## HfZrS3Se (Pm), +2% uniaxial strain along [001], other dimensions held
r2SCAN+D3(BJ) results
lowest zone-centre optic mode frequency (negative when imaginary): 62.11 1/cm

## Sr2NaNSe (P4/mmm, No. 123)
PBEsol results
remark: doubtful: two programs disagree under PBEsol; without LO-TO splitting
maximum zone-center phonon frequency (no LO-TO splitting): 450 1/cm